Calculations on an As monovacancy next to Si incorporated on the As sublattice in zinc-blende gallium(III) arsenide (space group F-43m, No. 216) (global-minimum configuration found for each charge state) with DD-r2SCAN yield a relaxation volume (charge +2, Fermi level at the valence band top) of 20.4 Å³, a relaxation volume (charge +2, Fermi level at the conduction band bottom) of 56.9 Å³, a slope of the formation energy with tensile biaxial strain in the (001) plane (charge +2, Fermi level at the valence band top, minimum over orientations) of -117 meV/%, a slope of the formation energy with tensile biaxial strain in the (001) plane (charge +2, Fermi level at the valence band top, maximum over orientations) of -94 meV/%, a slope of the formation energy with tensile strain under uniaxial stress along [110] (charge +2, Fermi level at the valence band top, minimum over orientations) of -59 meV/% and a slope of the formation energy with tensile strain under uniaxial stress along [110] (charge +2, Fermi level at the valence band top, maximum over orientations) of -39 meV/%.

Calculations on F on O's site in amorphous In-Ga-Zn oxide (In:Ga:Zn = 3:2:1) (at an O site originally bonded to Ga at 1.87 Å, Zn at 2.04 Å, Zn at 2.09 Å, In at 2.10 Å) with r2SCAN meta-GGA (remark: a learned potential made the glass; not checked against measurements; one site in one model; includes a lasting rearrangement of the glass) yield a Fermi level, counted upwards from the conduction band minimum, at which the ion takes two electrons and parts into a neutral O vacancy and a distant ion (charge +1) of 0.88 eV.

Calculations on gaseous InCl(OH2) (name: aquachloroindium) with binary-encounter-Bethe (BEB) theory on G0W0 levels//ωB97X-D3(BJ) (remark: not checked against measurements) yield a total electron-impact ionization cross section at 10 eV of 0.167 Å², a total electron-impact ionization cross section at 12 eV of 0.930 Å², a total electron-impact ionization cross section at 15 eV of 2.49 Å², a total electron-impact ionization cross section at 20 eV of 4.79 Å², a total electron-impact ionization cross section at 30 eV of 7.80 Å² and a total electron-impact ionization cross section at 50 eV of 10.3 Å².

With HSE06 on r2SCAN geometries, we obtain for MgZnO2 (Pmc21) with Zr on 12.5% of the Mg sites (2.6×10²¹ cm⁻³) (ordered alloy, periodic array of neutral dopants, at the undoped r2SCAN lattice, site symmetry m, no spin-orbit coupling) (remark: not checked against measurements; the host is distorted throughout the cell; another form is close in energy, and other methods may prefer it) a calculated gap between the doped cell's filled and empty bands (at the sampled k-points) of 1.536 eV.

Calculations on Gd-doped tetragonal (P42/nmc) Hf0.5Zr0.5O2 with Gd on 12.5% of cation sites and compensating vacancies on 3.12% of O sites (in-plane lattice fixed to the polar phase's (111) plane at -2% biaxial strain, most stable orientation of this phase, one Hf14Zr14Gd4O62 special quasirandom structure) with HSE06 on r2SCAN+rVV10 geometries (remark: the same calculation in r2SCAN+rVV10 missed its lab check; the tetragonal cell is distorted, and is tetragonal only on average; nearer to cubic than to tetragonal) yield an energy relative to the polar Pca21 film of -34.1 meV per formula unit.

With PBEsol ΔSCF on r2SCAN+rVV10 geometries, we obtain for a surface Hf atom (bonded to 4 F and 4 O; 2.2 Å below the adsorbate-free surface's top heavy atom) beside intact adsorbed EtCOOH on fluorinated (-111) face of monoclinic-phase HfO2 carrying 18.3 fluorine atoms per square nanometer (surface concentration Γ = 0.76 nm⁻²) (remark: its lab check passed, but had no case like this; the surface is metastable, as it has a lower form; its calibration, in a metal, may not carry over; a bond of the surface opens; less sure for a transition metal in a compound) a core-level Hf 4f7/2 binding energy (from the vacuum level of the adsorbate-free surface, calibrated to one measured line) of 24.18 eV.

With HSE06-D3(BJ)//r2SCAN+rVV10, we obtain for the reaction La(CH3COO)2* + Cl* → La vacancy + LaCl(CH3COO)2(g) at a top La atom (originally bonded to 8 Cl) on LaCl3(10-10) (1.96 nm² cell) (remark: not checked against measurements) a desorption energy of the etch product of 5.17 eV.

With HISS + one-dimensional multiphonon theory with HSE06 coupling, we obtain for the N self-interstitial next to In incorporated on the Ga sublattice in wurtzite gallium(III) nitride (net magnetization 1 μB (q = 0), 0 μB (q = -1)) (remark: the pair isn't bound at some charges; such values missed their lab check badly, and real capture can be far faster) a direct multiphonon capture cross-section at 300 K (electron capture at charge 0) of 3.6e-15 cm².

With CCSD(T)//ωB97X-D3(BJ), we obtain for the gas-phase ligand exchange SiH2(CH3)2 + SiH4 → SiH3CH3 + SiH3CH3 (remark: not checked against measurements) an activation enthalpy at 298 K (from separated reactants, singlet path) of 297.1 kJ/mol.

Calculations on the O self-interstitial next to H at an interstitial site in hexagonal lanthana (charge -1, at a 6-fold site of O, C2h symmetry, local vibrational mode: the 5th highest of 5, mostly of atoms other than the defect's H and O) with r2SCAN meta-GGA (remark: its lab check passed, but had no case like this; the structure may be metastable in r2SCAN; may lie within the host's longitudinal optical band) yield an isotope shift of the harmonic wavenumber (¹⁸O in place of ¹⁶O at the defect's O) of -0.7 cm-1.

Calculations on a slab model of the monoclinic HfO2 (-111) surface (P21/c, free-standing, 6 cation layers) (bare slab, 2 Sm_Hf + 1 V_O per 44 Å² cell, Sm in the 2nd cation layer) with r2SCAN+rVV10 (remark: not checked against measurements; includes a move of the O vacancy to the surface) yield a shortest distance from Sm to O vacancy of 4.59 Å.

With LAK on r2SCAN geometries, we obtain for an O atom (bonded to 1 In and 3 Zn; 3.55 Å from the defect) at interstitial H (charge -1; as H on metal; nearest metals Zn at 1.7 Å, Zn at 1.9 Å, Zn at 2.0 Å, Zn at 3.1 Å and Zn at 3.4 Å) in non-crystalline In–Ga–Zn oxide with [In]:[Ga]:[Zn] = 1:3:6 (remark: such values missed their lab check; a learned potential made the glass; usually not the lowest form at this charge; includes a lasting rearrangement of the glass) a quadrupole coupling C_Q of ¹⁷O of 4.20 MHz.

Calculations on B incorporated on the O sublattice in α-beryllia (defect charge -3, concentration 1e20 cm⁻³, carrier-phonon scattering not included) with PBEsol (partly with r2SCAN force constants) + T-matrix and Boltzmann transport (remark: the same calculation in r2SCAN missed its lab check on dopants that give free carriers; the defect's scattering is probably a little low) yield a mean phonon-defect scattering rate (3 THz) of 1.9 ns⁻¹, a mean phonon-defect scattering rate (4 THz) of 6.6 ns⁻¹, a mean phonon-defect scattering rate (6 THz) of 50 ns⁻¹, a mean phonon-defect scattering rate (8 THz) of 180 ns⁻¹, a mean phonon-defect scattering rate (12 THz) of 210 ns⁻¹ and a mean phonon-defect scattering rate (16 THz) of 260 ns⁻¹.

Calculations on V_Ta migration along the (0001) twin boundary of WC-structure TaN with RPBE (remark: not checked against measurements) yield a segregation energy from the same defect in bulk TaN (negative if bound) of -1.05 eV.

With r2SCAN meta-GGA, we obtain for lattice diffusion of Ru in fcc Rh (remark: this method missed its lab check; not relaxed in its magnetic state) an energy of the pair of substitutional Ru and a vacancy on Rh sites above the most stable state of Ru there of 1.79 eV.

With HSE06 at r2SCAN's lattice, we obtain for Ca incorporated on the Al sublattice next to C incorporated on the N sublattice in wurtzite aluminum nitride (charge state +4, C1 symmetry) a bond length C-N (at the defect) of 1.164 Å.

With r2SCAN+rVV10, we obtain for the band of the Si-O stretch of OH bonded to Si (mixed with the motion of the slab's own bonds; 4 modes per cell) on Si(100)-2×1 saturated with one OH and one H per dimer (OH groups aligned on one side of the row) (lateral cell size 1.2 nm²) a mean length of the stretching bonds of 1.667 Å and a Cartesian force constant between the bond's two atoms (along the bond) of 23.5 eV/Å².

Calculations on Ir thermal ALD (Ir(EtCp)(CHD)/purge/O2/purge/H2/purge) on Ir(100) (doses: 10 Pa for 2 s then 100 Pa for 10 s then 100 Pa for 10 s, with 5 s purges, chd: 1,3-cyclohexadiene) with a mean-field microkinetic model on r2SCAN+rVV10//rev-vdW-DF2 (worse than guessing on published processes) (remark: this model missed its lab check; the model has no sink for the precursor's carbon, so any that stays limits growth; self-limited growth; the cycles swing, perhaps falsely, and their mean is taken) yield a net Ir growth per cycle (200 °C) of 2.0 atoms/nm².

With HSE06 hybrid DFT, we obtain for C on O's site next to Y on Zr's site in monoclinic ZrO2 (space group P21/c) (charge 0, spin 1/2, on the O site with 3 Zr at a mean 2.09 Å, about C1 symmetry, nucleus: Y with 6 O at 2.17 to 2.36 Å and 1 C at 2.87 Å, part of the defect, 2.87 Å from the atom with the most spin) a net spin on the atom (in its Voronoi cell) of 0.002 electrons, a net p spin on the atom (in its PAW sphere) of -0.001 electrons, a net d spin on the atom (in its PAW sphere) of 0.001 electrons and a net f spin on the atom (in its PAW sphere) of 0.001 electrons.

With DD-PBE0 on HSE06 geometries, we obtain for Li at an interstitial site next to Al incorporated on the Si sublattice in α-quartz silicon dioxide (space group P3_221, No. 154) (charge +1, spin 1/2, about C1 symmetry, nucleus: Al with 4 O at 1.67 to 1.82 Å and 1 Li at 2.58 Å, part of the defect, 1.82 Å from the atom with the most spin) (remark: HSE06, which gave the structure, may spread the hole too far) a quadrupole coupling eQVzz/h of ²⁷Al of -13.0 MHz and a net spin on the atom (in its Voronoi cell) of -0.006 electrons.

Calculations on the TS for the homogeneous vapor-phase exchange of ligands that converts MoBr4 and SiH(CH3)3 into MoHBr3 and SiBr(CH3)3 (along the triplet reaction path) with ωB97X-D3(BJ) yield a Mo-Br distance (breaking bond) of 2.56 Å, a Mo-Br Mayer bond order (breaking bond) of 0.77, a Si-H distance (breaking bond) of 1.76 Å, a Si-H Mayer bond order (breaking bond) of 0.30, a Mo-H distance (forming bond) of 1.70 Å and a Mo-H Mayer bond order (forming bond) of 0.61.

With PBEsol on r2SCAN geometries, we obtain for B_i in amorphous Ta50C25N25 (seeded in the largest open-volume sites and relaxed, site-averaged) (remark: not checked against measurements; a learned potential made the glass) a solution energy (against bulk B) of -0.27 eV.

With r2SCAN+rVV10//rev-vdW-DF2, we obtain for the splitting of surface-bound SiIN(CH3)2 into surface-bound N(CH3)2 and SiI on the Si-terminated (210) face of HfSi (b shortest, a longest) (remark: the same calculation in rev-vdW-DF2 missed its lab check) an activation barrier from the adsorbed reactant of 1.01 eV.

Calculations on the reaction Mo(C6H6)* → Mo(cyclo[CCHCHCHCHCH])* + H* on Si-terminated Mo3Si(110) precovered with 17.7 Si per nm² (simulation cell of 1.35 nm² in the surface plane) with harmonic transition-state theory on optB88-vdW//rev-vdW-DF2 (remark: the same calculation in rev-vdW-DF2 missed its lab check on clean surfaces' barriers; the surface itself rearranges; the layer rearranges into a lower form than its reference; the barrier may be far too high, as the path may not begin at the reactant's lowest pose; the search may have missed a lower arrangement of the layer; the barrier may be too low, as DFT didn't follow the whole path) yield a log10 of the backward rate constant in s⁻¹ (300 °C, per site at unit coverages) of 0.8.